Computed values

DFT (PBE) run on Na2MgSiO4 (#7), neutral Va_{O} (site 2 of 4), 32-atom cell finished: calculated widest DOS gap near the Fermi level EF = 2.755 eV, calculated energy of the lowest unoccupied state relative to the highest occupied state = 2.755 eV
PET-OMAD-S (machine-learned potential) run on Ga2AlP2As (#156) finished: bulk modulus K = 74 GPa
DFT (PBEsol) run on ilmenite-type magnesium metagermanate(0001) (#148), 9.2 Å film finished: surface formation energy = 1.03 J m-2
DFT (PBEsol) run on cubic SrSnO3 (Pm-3m) (remark: doubtful) finished: hole effective mass mh* harmonically averaged over directions = 0.973 m_e
MS2 run on zirconium carbide (ZrC), slab cut parallel to the (001) plane, about 9 Å thick, with Nb for the outermost Zr finished: work function = 3.90 eV
DFT (PBEsol) run on tetratantalum hafnium pentacarbide (HfTa4C5) (#12), (100) surface plane, 4.6 Å film finished: DOS within ~0.2 eV of EF = 0.571 states/eV per atom
hybrid DFT (HSE06) run on InSb3Se4Te2, freestanding sheet finished: calculated bandgap = 0.99 eV
DFT (PBEsol) run on Ge2SiC (P3m1), (11-20) surface, 3.5 Å film finished: calculated bandgap = 0.42 eV
rev-vdW-DF2 run on Fe2SSe (#99), freestanding sheet, 2 layers (remark: doubtful) finished: cleaving energy = 0.40 J m-2
PET-OMat-S (machine-learned potential) run on NbV2SnO8 (Immm) finished: atomic volume = 11.5 A^3/atom
EAM (force field) run on FeCo2Pd (P4mm) finished: lowest q = 0 optical phonon frequency ν_opt (minus sign if imaginary) = 122.6 cm-1
rev-vdW-DF2 run on TiMoSi2, slab cut parallel to the (100) plane, about 8 Å thick (on the ordered crystal's own axes), with Hf for the outermost Ti finished: work function = 4.23 eV